Computed values

## Ga_As defect near the interface between Al2O3 and As-terminated GaAs(001), 6.5 Å into the GaAs from interface 2, the lower As-terminated (001) face of GaAs against Al2O3, at a site bonded to 4 Ga
HSE06 results
remark: one site in one model; not converged with the cell's size; this method missed its lab check
vertical level above valence band of GaAs (charge 0 to -1): 0.81 eV
relaxation energy after the vertical transition (charge 0 to -1): 0.35 eV
vertical level above valence band of GaAs (charge -1 to 0): 0.24 eV
relaxation energy after the vertical transition (charge -1 to 0): 0.22 eV
mass-weighted displacement ΔQ between the charge states (0/-1): 3.3 amu^½ Å

## As on Ga's site near the interface of HfO2 on GaAs(110), 7.1 Å into the GaAs from interface 2, the lower (110) face of GaAs against HfO2, at a site bonded to 4 As
HSE06 results
remark: one site in one model; one charge is only metastable; this method missed its lab check; includes rebonding
vertical level above valence band of GaAs (charge -1 to -2): 1.88 eV
relaxation energy after the vertical transition (charge -1 to -2): 0.54 eV
vertical level above valence band of GaAs (charge -2 to -1): 0.70 eV
relaxation energy after the vertical transition (charge -2 to -1): 0.65 eV
mass-weighted displacement ΔQ between the charge states (-1/-2): 19.6 amu^½ Å